First-principles data

| Compound | Symmetry | System | Theory | Remark | Result | observed |
|---|---|---|---|---|---|---|
| Rb2CuVS4 | Fddd, #70 | substitutional Mo impurity at the vanadium site (Mo(V)), on 1 of 4 sublattice sites | PBEsol | - | calculated widest gap near the Fermi level 1.036 eV; calculated gap between filled and empty levels 0.000 eV | - |
| Sr2CuNi3Sb4 | C222, #21 | - | LDA | - | density of states within about 0.4 eV of the Fermi level 0.493 states/eV per atom | - |
| Sc4Si3 | I-43d, #220 | substitutional As impurity at the Si site (As(Si)), on 1 of 12 sublattice sites | PBEsol | - | density of states within about 0.4 eV of the Fermi level 0.581 states/eV per atom | - |
| HfZr2Se3Te3 | Cm | - | LDA | doubtful: it includes the strain energy of another functional's geometry | formation energy -1.12 eV per atom | - |
| Pd | Fm-3m | - | r2SCAN | - | lattice constant a 3.906 Å | a = 3.88 Å |
| ScRhCuAl | F-43m, #216 | substitutional Pd impurity at the Rh site (Pd(Rh)), on 1 of 8 sublattice sites | r2SCAN | - | lattice constant a 6.204 Å; mean distance from the doped site to its 8 nearest neighbours 2.709 Å; change in volume per atom 0.440 % | - |
| MgZn3S2Te2 | Pm, #6 | substitutional As impurity at the Te site (As(Te)) (next to 2 Mg and 2 Zn), dopant: As, 25% | r2SCAN | - | calculated widest gap near the Fermi level 0.955 eV; calculated gap between filled and empty levels 0.000 eV | - |
| CuIrS2 | P2/m, #10 | - | PBEsol | - | volume 16.5 Å³ per atom | - |
| ZrTaN3 | Pnma | (100) surface, 8.6 Å film | PBEsol | - | ionization energy 5.53 eV | - |
| SrZrSbAsO8 | Cm | - | PBEsol | - | volume 15.5 Å³ per atom | - |
| ZrReS4 | - | sheet | r2SCAN+SOC | - | work function 5.81 eV | - |
| CeFe2P2 | I4/mmm, #139 | substitutional Y impurity at the Ce site (Y(Ce)), on 1 of 5 sublattice sites | r2SCAN | - | substitution energy -0.04 eV | - |
| CaY3Ag4 | P4/mmm | neutral Y interstitial, 32-atom cell, from the pure elements | LDA | doubtful: it includes the strain energy of another functional's geometry | formation energy 2.00 eV | - |
| La2NiAgZn | P21/m | (001) surface, 13.8 Å film | HSE06 | - | density of states within about 0.2 eV of the Fermi level 0.620 states/eV per atom | - |
| Mg4Pt4ZnIn3 | P-43m, #215 | - | vdW-DF-cx | doubtful: it includes the strain energy of another functional's geometry | formation energy -0.47 eV per atom | - |
| ZrTaSeTe3 | P3m1, #156 | neutral Te on the Se site (Te(Se)), simulation box of 24 atoms | r2SCAN+D3(BJ)-ATM | - | density of states within about 0.4 eV of the Fermi level 0.411 states/eV per atom | - |